r2SCAN+U predicts that rhombohedral MgMnO<sub>3</sub> (R-3, rhombohedral) has a net spin moment of 0.6 μB/atom.

r2SCAN+rVV10 predicts that ordered Ba0.5Ca0.5In2AsP (P-3m1, no. 164) has a net spin moment of 0.0 μB/atom.

DFT-HSE06 predicts that monoclinic SrLaTiTaO<sub>4</sub>N<sub>2</sub> (P2<sub>1</sub>, monoclinic) has a net spin moment of 0.0 μB/atom.

DFT-r2SCAN predicts that Tl2Pd2O5 (P42/mmc) (remark: the magnetic order is undecided) has a net spin moment of 0.0 μB/atom.

r2SCAN+rVV10 predicts that CaGa2Si2As2 (R-3m) has a net spin moment of 0.0 μB/atom.

DFT-r2SCAN gives AgCuGeSe3 (Cc) a net spin moment of 0.0 μB/atom.

DFT-r2SCAN gives triclinic In<sub>5</sub>ZrO<sub>6</sub>(OH)<sub>6</sub> (P1, triclinic) a net spin moment of 0.0 μB/atom.

r2SCAN+U gives monoclinic Mg<sub>12</sub>HfV<sub>4</sub>O<sub>18</sub> (P2/m, monoclinic) a net spin moment of 0.0 μB/atom.

r2SCAN+rVV10 gives tetragonal Sc<sub>2</sub>SiSe (I4<sub>1</sub>/amd, tetragonal) a net spin moment of 0.0 μB/atom.

r2SCAN+rVV10 predicts that orthorhombic ordered Sr<sub>2.5</sub>Ca<sub>0.5</sub>As<sub>2</sub> (Fdd2, orthorhombic) has a net spin moment of 0.0 μB/atom.

r2SCAN+U predicts that monoclinic Ba<sub>2</sub>SmMoO<sub>6</sub> (C2/m, monoclinic) (remark: 4f moments left out) has a net spin moment of 0.0 μB/atom.

DFT-r2SCAN gives Os3GaAlGe3 (P-4) a net spin moment of 0.0 μB/atom.

DFT-r2SCAN gives Ca2MgSiF2 (P63/mmc) a net spin moment of 0.0 μB/atom.

DFT-r2SCAN gives rhombohedral Sc<sub>2</sub>Au<sub>2</sub>SnSi (R3m, rhombohedral) a net spin moment of 0.0 μB/atom.

DFT-r2SCAN gives Cd2ZnInGaAs2Se2S (Cm) a net spin moment of 0.0 μB/atom.

DFT-PBEsol predicts that tetragonal Ru<sub>2</sub>Be<sub>3</sub>Ge (P4/mmm, tetragonal) has a net spin moment of 0.0 μB/atom.

DFT-r2SCAN gives monoclinic Ca<sub>16</sub>Zr<sub>6</sub>TiSn<sub>9</sub>N<sub>32</sub> (C2/m, monoclinic) a net spin moment of 0.0 μB/atom.

DFT-r2SCAN gives tetragonal Sr<sub>2</sub>MgH<sub>4</sub>F<sub>2</sub> (I4/mmm, tetragonal) a net spin moment of 0.0 μB/atom.

r2SCAN+D4 predicts that rhombohedral GeSe (R-3m, rhombohedral) has a net spin moment of 0.0 μB/atom.

DFT-HSE06 predicts that GeO2 (P2/m) has a net spin moment of 0.0 μB/atom.

DFT-r2SCAN gives hexagonal Pr<sub>4</sub>Zn<sub>3</sub>Si<sub>5</sub> (P-6m2, hexagonal) (remark: 4f moments left out) a net spin moment of 0.0 μB/atom.

HSEsol predicts that trigonal Ga<sub>3</sub>Mo<sub>4</sub>Se<sub>11</sub> (P321, trigonal) has a net spin moment of 0.0 μB/atom.

DFT-r2SCAN gives tetragonal Zr<sub>5</sub>N<sub>4</sub> (I4/m, tetragonal) a net spin moment of 0.0 μB/atom.

DFT-r2SCAN predicts that orthorhombic RbSr<sub>2</sub>BiO<sub>5</sub> (Immm, orthorhombic) has a net spin moment of 0.0 μB/atom.

DFT-r2SCAN predicts that tetragonal Y<sub>4</sub>ScRu<sub>3</sub> (P4/mmm, tetragonal) (remark: the magnetic order is undecided) has a net spin moment of 0.0 μB/atom.

DFT-HSE06 predicts that tetragonal Sc<sub>2</sub>ZnC<sub>2</sub> (I4/mmm, tetragonal) has a net spin moment of 0.0 μB/atom.

rev-vdW-DF2 gives rhombohedral Ge<sub>2</sub>Te<sub>3</sub> (R-3m, rhombohedral) a net spin moment of 0.0 μB/atom.

rev-vdW-DF2 predicts that trigonal InZrS<sub>3</sub> (P-3m1, trigonal) has a net spin moment of 0.0 μB/atom.

DFT-r2SCAN gives orthorhombic Ca<sub>5</sub>Ga<sub>2</sub>Sb<sub>6</sub> (Pbam, orthorhombic) a net spin moment of 0.0 μB/atom.

r2SCANh predicts that Sm8Si4O14Te5Se (I41/amd) (remark: 4f moments left out) has a net spin moment of 0.0 μB/atom.

DFT-PBEsol predicts that orthorhombic TiVC<sub>2</sub> (Pmmn, orthorhombic) has a net spin moment of 0.0 μB/atom.

DFT-r2SCAN predicts that L10 TaIr has a net spin moment of 0.0 μB/atom.